Simulation summary

Calculations on Ir₂Nb₃Zr₃ (space group R32) with OFR2 yield a mean density of states in a window of roughly ±0.2 eV centred on EF of 0.803 states/eV per atom.